At the ωB97X-D3(BJ) level, the gas-phase ligand exchange Hf(CH3)2I2 + Al(CH3)3 → Hf(CH3)3I + Al(CH3)2I shows a Hf–I bond distance (reacting bond, first reactant) of 2.67 Å, a Hf–I Mayer bond order in the first reactant (reacting bond) of 1.13, a Hirshfeld charge of Hf in the first reactant of 0.60 e, a d(Al–C) of the reacting bond in the second reactant of 1.96 Å, an Al-C Mayer BO (reacting bond, reactant 2) of 1.05 and an Al Hirshfeld charge (reactant 2) of 0.59 e.